Computed values

Si-Si scission by HF(aq) (Si model cluster: SiH₂(OH)-SiH₃), 3 additional explicit water molecules, 1 M etchant, associative mechanism | DLPNO-CCSD(T)/CBS//B3LYP-D4 plus ωB97M-V/SMD solvation (remark: this method missed its lab check; in ωB97M-V/SMD it lies below a neighboring minimum, so is no barrier from that side) | free energy of TS1 with respect to the isolated reactants at 25 °C (Si–F formation with 2 H transfers) 70.9 kJ mol⁻¹ | G(TS3, 3 H transfers) − ΣG(isolated reactants) at 25 °C 82.5 kJ mol⁻¹
aqueous-phase scission of the germanium–oxygen bond in Ge(OH)F₂-OGe(OH)₃ (a molecular model for GeO₂) by the F⁻ ion, 3 additional explicit water molecules, 1 M etchant, associative mechanism | LC-ωPBE-D3(BJ)/SMD//B3LYP-D4 (remark: this method missed its lab check; in ωB97M-V/SMD it lies below a neighboring minimum, so is no barrier from that side) | relative Gibbs energy of TS1 (Ge-F formation, 25 °C, separated reactants taken as zero) 9.7 kJ mol⁻¹
the aqueous cleavage of the Si-O bond of Si(OH)-O at a corner of the cube Si8O12, whose other corners bear H (a cluster model of SiO2) by HF, 3 further explicit waters, etchant at 1 mol/L, associative path | ωB97M-V/C-PCM//B3LYP-D4 (remark: this method missed its lab check; in ωB97M-V/SMD it lies below a neighboring minimum, so is no barrier from that side) | relative Gibbs energy of TS1 (Si-F formation, 25 °C, separated reactants taken as zero) 36.4 kJ mol⁻¹
aqueous cleavage of the Si-O bond of Si(OH)2-O in the ring Si(OH)2O(Si(OH)2O)3 (a cluster model of SiO2) by acid hydrolysis with H3O⁺, 3 additional explicit water molecules, 1 M etchant, associative mechanism | ωB97M-V/C-PCM//B3LYP-D4 (remark: this method missed its lab check; in ωB97M-V/SMD it lies below a neighboring minimum, so is no barrier from that side; probably too high, as the hydronium must stay beside the bond) | relative Gibbs energy of TS1 (Si-O formation, 25 °C, separated reactants taken as zero) 66.3 kJ mol⁻¹ | ΔG‡(TS2, H transfer) measured from the separated reactants at 25 °C 76.9 kJ mol⁻¹
wet chemical oxidation of the Si-Si bond of SiH₂(OH)-Si(OH)₃ (Si cluster model) with aqueous H₂O₂, stepwise oxidative pathway, 1 M etchant, 3 added explicit waters | PBE0-D3(BJ)/SMD//B3LYP-D4 (remark: this method missed its lab check; in ωB97M-V/SMD it lies below a neighboring minimum, so is no barrier from that side) | free energy of TS1 with respect to the isolated reactants at 25 °C (Si–O formation with 2 H transfers) 64.0 kJ mol⁻¹
aqueous-phase scission of the silicon–tin bond in SiH₂(OH)-SnH₃ (a molecular model for SiGeSn) by HF, 3 additional explicit water molecules, 1 M etchant, associative mechanism | LC-ωPBE-D3(BJ)/SMD//B3LYP-D4 (remark: this method missed its lab check; in ωB97M-V/SMD it lies below a neighboring minimum, so is no barrier from that side) | free energy of TS1 with respect to the isolated reactants at 25 °C (Si–F formation with 2 H transfers) 52.5 kJ mol⁻¹ | Gibbs free energy change from the isolated reactants to the second transition state (involving 2 H transfers) at 25 °C 50.5 kJ mol⁻¹
the aqueous oxidation of the Ge-Si bond of GeH2(SiH3)-SiH3 (a cluster model of SiGe) by HO2⁻, 2 further explicit waters, etchant at 1 mol/L, multistep oxidation | DLPNO-CCSD(T)/CBS//B3LYP-D4 plus ωB97M-V/SMD solvation (remark: this method missed its lab check; the vibrations don't confirm a saddle) | relative Gibbs energy of TS1 (Si-O formation, 25 °C, separated reactants taken as zero) 36.6 kJ mol⁻¹
the aqueous cleavage of the Si-Cl bond of SiH(SiH3)2-Cl (a cluster model of silicon after a halogen's etch) by water, 3 further explicit waters, in pure water, associative path | DLPNO-CCSD(T)/CBS//B3LYP-D4 plus ωB97M-V/SMD solvation (remark: this method missed its lab check; no saddle was found, so a constrained structure stands in for it) | relative Gibbs energy of TS1 (Si-O formation, 25 °C, separated reactants taken as zero) 29.3 kJ mol⁻¹
Si–Si bond cleavage by water in the Si cluster model Si(OH)₃-SiH₃ in the aqueous phase, 1 further explicit water, in pure water, associative path | r2SCAN-D4/SMD//B3LYP-D4 (remark: this method missed its lab check; in ωB97M-V/SMD it lies below a neighboring minimum, so is no barrier from that side) | relative Gibbs energy of TS1 (Si-O formation, 25 °C, separated reactants taken as zero) 62.2 kJ mol⁻¹
aqueous cleavage of the Hf-O bond of Hf(OH)3-OAl(OH)2(H2O) (a cluster model of doped or mixed HfO2) by H3PO4, 3 additional explicit waters, etchant concentration 1 mol/L, via initial coordination of the entering group to the metal | PBE0-D3(BJ)/SMD//B3LYP-D4 (remark: this method missed its lab check; no saddle was found, so a constrained structure stands in for it; in ωB97M-V/SMD it lies below a neighboring minimum, so is no barrier from that side; includes the metal's uptake of water; the metal may hold too few waters; forms with a further bridge, which can be much lower, were left out) | relative Gibbs energy of TS1 (Hf-O formation, 25 °C, separated reactants taken as zero) -42.8 kJ mol⁻¹
aqueous-phase reaction of the F⁻ ion with the hydrogen-terminated Si10 cage that cleaves the Si(OH)F-Si bond at an edge site representing the (100) surface, 3 additional explicit water molecules, 1 M etchant, associative mechanism | ωB97M-V/C-PCM//B3LYP-D4 (remark: this method missed its lab check; in ωB97M-V/SMD it lies below a neighboring minimum, so is no barrier from that side) | relative Gibbs energy of TS1 (Si-F formation, 25 °C, separated reactants taken as zero) 21.7 kJ mol⁻¹
the aqueous cleavage of the Si-Ge bond of Si(OSiH3)(GeH3)2-GeH3 (a cluster model of SiGe under its native oxide) by OH⁻, 3 further explicit waters, etchant at 1 mol/L, associative path | ωB97M-V/SMD//B3LYP-D4 (remark: this method missed its lab check; in ωB97M-V/SMD it lies below a neighboring minimum, so is no barrier from that side) | G(TS1) − G(separated reactants) for Si–O bond formation with H transfer at 25 °C 33.3 kJ mol⁻¹
the aqueous cleavage of the Si-Si bond of Si(SiH3)F2-SiH3 (a cluster model of silicon) by HO2⁻ (keeping its O-O bond), 3 further explicit waters, etchant at 1 mol/L, associative path | ωB97M-V/SMD//B3LYP-D4 (remark: this method missed its lab check; no saddle was found, so a constrained structure stands in for it) | relative Gibbs energy of TS1 (Si-O formation, 25 °C, separated reactants taken as zero) 18.4 kJ mol⁻¹
Ge–Ge bond-breaking reaction between water and Ge(SiH₃)₂(OH)-GeH₃ (a cluster representing SiGe) under aqueous conditions, model with 3 extra explicit waters, reacting associatively in pure water | PBE0-D3(BJ)/SMD//B3LYP-D4 (remark: this method missed its lab check; in ωB97M-V/SMD it lies below a neighboring minimum, so is no barrier from that side) | G(TS1) − G(separated reactants) for Ge–O bond formation with H transfer at 25 °C 121.4 kJ mol⁻¹ | free energy of the H-transfer transition state TS3 relative to the isolated reactants at 25 °C 129.7 kJ mol⁻¹ | free energy of the H-transfer transition state TS4 relative to the isolated reactants at 25 °C 127.1 kJ mol⁻¹
aqueous cleavage of the Sb-O bond of Sb(OH)2-OSb(OH)2 (a cluster model of the native oxide of a III-V compound of Sb) by acid hydrolysis with H3O⁺, 3 additional explicit water molecules, 1 M etchant, associative mechanism | ωB97M-V/SMD//B3LYP-D4 (remark: this method missed its lab check; in ωB97M-V/SMD it lies below a neighboring minimum, so is no barrier from that side; probably too high, as the hydronium must stay beside the bond) | relative Gibbs energy of TS1 (Sb-O formation, 25 °C, separated reactants taken as zero) 19.7 kJ mol⁻¹
the aqueous cleavage of the Si-N bond of SiH2(NH2)-NHSiH3 (a cluster model of hydrogen-rich nitride or polysilazane) by HF with H3O⁺, 3 further explicit waters, etchant at 1 mol/L, its parts already together, associative path | ωB97M-V/C-PCM//B3LYP-D4 (remark: this method missed its lab check; no saddle was found, so a constrained structure stands in for it) | relative Gibbs energy of TS1 (Si-O formation, 25 °C, separated reactants taken as zero) -11.0 kJ mol⁻¹ | G(TS5, Si–N cleavage) − G(separated reactants) at 25 °C -76.7 kJ mol⁻¹
Ge–H bond rupture by F⁻(aq) in the Ge model cluster Ge(GeH₃)F₂–H, 3 additional explicit water molecules, 1 M etchant, associative mechanism | r2SCAN-D4/SMD//B3LYP-D4 (remark: this method missed its lab check; no saddle was found, so a constrained structure stands in for it; in ωB97M-V/SMD it lies below a neighboring minimum, so is no barrier from that side) | relative Gibbs energy of TS1 (Ge-F formation, 25 °C, separated reactants taken as zero) 31.1 kJ mol⁻¹
cleavage of the Ge–Ge bond in the Ge cluster model GeH₂(GeH₃)-GeH₃ by aqueous NH₂O⁻, 3 more waters included explicitly, 1 mol dm⁻³ etchant, proceeds directly with no adduct | LC-ωPBE-D3(BJ)/SMD//B3LYP-D4 (remark: this method missed its lab check; no saddle was found, so a constrained structure stands in for it) | Gibbs free energy of the first transition state (Ge-O bond formation and Ge-Ge bond cleavage) relative to the separated reactants at 25 °C 94.6 kJ mol⁻¹
wet-etch step in which aqueous OH⁻ cleaves the Si-Si bond of the Si(OSiH₃)(SiH₃)₂-SiH₃ cluster representing the silicon underlying the native oxide, 3 additional explicit water molecules, 1 M etchant, associative mechanism | ωB97M-V/C-PCM//B3LYP-D4 (remark: this method missed its lab check; in ωB97M-V/SMD it lies below a neighboring minimum, so is no barrier from that side) | G(TS1) − G(separated reactants) for Si–O bond formation with H transfer at 25 °C 30.7 kJ mol⁻¹ | free energy of the H-transfer transition state TS3 relative to the isolated reactants at 25 °C 1.0 kJ mol⁻¹
aqueous-phase reaction of the F⁻ ion with the hydrogen-terminated Si10 cage that cleaves the SiF₂-Si bond at an edge site representing the (100) surface, 3 additional explicit water molecules, 1 M etchant, associative mechanism | ωB97M-V/SMD//B3LYP-D4 (remark: this method missed its lab check; no saddle was found, so a constrained structure stands in for it; in ωB97M-V/SMD it lies below a neighboring minimum, so is no barrier from that side) | relative Gibbs energy of TS1 (Si-F formation, 25 °C, separated reactants taken as zero) 27.2 kJ mol⁻¹
aqueous-phase oxidation of SiH(OH)₂-GeH₃ (a model cluster for SiGe) with H₂O₂ at the Si-Ge bond, stepwise oxidative pathway, 1 M etchant, 3 added explicit waters | PBE0-D3(BJ)/SMD//B3LYP-D4 (remark: this method missed its lab check; in ωB97M-V/SMD it lies below a neighboring minimum, so is no barrier from that side) | G(TS1) − G(separated reactants) for Si–O bond formation with H transfer at 25 °C 71.0 kJ mol⁻¹ | Gibbs free energy change from the isolated reactants to the second transition state (involving 2 H transfers) at 25 °C 64.3 kJ mol⁻¹
the aqueous cleavage of the Si-H bond of Si(OSiH3)2(SiH3)-H (a cluster model of silicon's native oxide) by F⁻, 3 further explicit waters, etchant at 1 mol/L, associative path | r2SCAN-D4/SMD//B3LYP-D4 (remark: this method missed its lab check; no saddle was found, so a constrained structure stands in for it) | relative Gibbs energy of TS1 (Si-F formation, 25 °C, separated reactants taken as zero) 48.3 kJ mol⁻¹
the aqueous cleavage of the Si-Cl bond of SiH2(SiH3)-Cl (a cluster model of silicon after a halogen's etch) by water (helped by HF), 3 further explicit waters, etchant at 1 mol/L, associative path | r2SCAN-D4/SMD//B3LYP-D4 (remark: this method missed its lab check; no saddle was found, so a constrained structure stands in for it) | relative Gibbs energy of TS1 (Si-O formation, 25 °C, separated reactants taken as zero) 35.5 kJ mol⁻¹
the aqueous oxidation of the Si-Si bond of SiH(OSiH3)2-SiH3 (a cluster model of silicon's native oxide) by H2O2, 3 further explicit waters, etchant at 1 mol/L, multistep oxidation | ωB97M-V/SMD//B3LYP-D4 (remark: this method missed its lab check; in ωB97M-V/SMD it lies below a neighboring minimum, so is no barrier from that side) | G(TS1) − G(separated reactants) for Si–O bond formation with H transfer at 25 °C 64.9 kJ mol⁻¹